Compound  System  Functional  Remark  Initial-state O 1s core-level binding-energy shift relative to the perfect crystal (single atom 2.4 Å from the defect center, lower value of the 2 inequivalent sites at that distance) [eV]  Initial-state ΔEB(O 1s) w.r.t. perfect crystal (one atom at r = 2.4 Å from defect center, higher-valued of 2 site types at this r) [eV]  Initial-state O 1s core-level binding-energy shift relative to the perfect crystal (single atom 2.6 Å from the defect center, lower value of the 2 inequivalent sites at that distance) [eV]  Initial-state ΔEB(O 1s) w.r.t. perfect crystal (one atom at r = 2.6 Å from defect center, higher-valued of 2 site types at this r) [eV]  O 1s XPS binding energy shift from the pristine host (initial-state approximation, one atom 2.8 Å away from the defect center) [eV]  O 1s XPS binding energy shift from the pristine host (initial-state approximation, one atom 2.9 Å away from the defect center) [eV]
monoclinic hafnium dioxide  Cu(i)-N(O) pair, charge 0, on the O site with 4 Hf at 2.14 to 2.25 Å  r2SCAN  such values missed their lab check  0.07  0.52  -0.18  0.01  0.77  0.07